{"formula": "orthorhombic CaGeMg", "sg": "Pnma, No. 62", "case": "(001) slab, 12.4 Å film", "xc": "r²SCAN+rVV10", "conduction band minimum below the vacuum level [eV]": 2.44}
{"formula": "orthorhombic Mo13Ti3", "sg": "Amm2, No. 38", "case": "Zr at the Ti position (Zr_Ti) (next to 12 Mo and 2 Ti), 1 in 6", "xc": "hybrid DFT (HSE06)", "DOS near EF (about ±0.4 eV) [states/eV per atom]": 0.515}
{"formula": "triclinic Ba3PdSn3", "sg": "P-1, No. 2", "xc": "hybrid DFT (HSE06)", "DOS near EF (about ±0.4 eV) [states/eV per atom]": 0.433}
{"formula": "Pd2SbTe3", "sg": "P-3", "case": "Bi substituting for Sb, 1 in 6", "xc": "LAK", "remark": "doubtful: it includes the strain energy of another functional's geometry", "substitutional energy [eV]": 0.03}
{"formula": "rhombohedral NSc2", "sg": "R-3m, No. 166", "case": "(11-20) slab, 6.4 Å film", "xc": "DFT (PBEsol)", "electron work function [eV]": 3.07}
{"formula": "Al2TiV", "case": "(100) slab, about 8 Å thick ({110} on the underlying tetragonal axes), with Tl for the outermost Al", "xc": "DFT (r2SCAN)", "remark": "doubtful", "net magnetization [Bohr magnetons per atom]": 0.14}
{"formula": "monoclinic CN3Nb2Ta6", "sg": "P2/m, No. 10", "case": "neutral Ta-on-Nb antisite defect (Ta_Nb), 24-atom cell", "xc": "hybrid DFT (HSE06)", "DOS near EF (about ±0.4 eV) [states/eV per atom]": 0.340}
{"formula": "WNi4", "sg": "C2/m", "case": "Pt substituting for Ni, 1 in 24", "xc": "optB86b-vdW", "remark": "doubtful: it includes the strain energy of another functional's geometry", "substitutional energy [eV]": -0.21}
{"formula": "Ba4PBiO", "sg": "I4mm", "case": "(100) surface, 5.1 Å film", "xc": "DFT (r2SCAN)", "calculated Eg^dir [eV]": 0.792}
{"formula": "monoclinic Ag4Al3Cu", "sg": "P2/m, No. 10", "case": "(110) slab, 9.8 Å film", "xc": "hybrid DFT (HSE06)", "remark": "doubtful: it includes the strain energy of another functional's geometry", "surface energy γ [J/m^2]": 0.80}
{"formula": "tetragonal CoPdZn6", "sg": "P4/mmm, No. 123", "case": "Au at the Pd position (Au_Pd), 1 in 4", "xc": "MS-PBEl", "DOS near EF (about ±0.4 eV) [states/eV per atom]": 0.466}
{"formula": "Ra2AsI", "sg": "R-3m", "case": "(11-20) surface, 7.4 Å film", "xc": "HISS", "calculated Eg^dir [eV]": 0.881}